Simulation summary

the reaction Ru(dmbd)(CO)3* + O* → Ru(CO)3* + CH3C(CH2)C(CH2)(CH3)O* on Ru(0001) precovered with 5.0 O per nm², 1.59 nm² cell, dmbd: 2,3-dimethylbutadiene / r²SCAN+rVV10//rev-vdW-DF2 (remark: the same calculation in rev-vdW-DF2 missed its lab check on clean surfaces' barriers; only an estimate, as no saddle converged) / energy barrier measured from the isolated adsorbed reactants 3.67 eV